First-principles data

| Formula | Symmetry | Theory | Result |
|---|---|---|---|
| ZrSi$_{2}$(021)/Zr$_{2}$Si(211) interface | - | r²SCAN+rVV10 | work of separation 3.11 J/m²; shortest distance across 2.49 Å; contact potential 0.794 eV |
| C$_{2}$Hf$_{3}$Sb | P6$_{3}$/mmc | r2SCAN | calculated band gap 0.00 eV |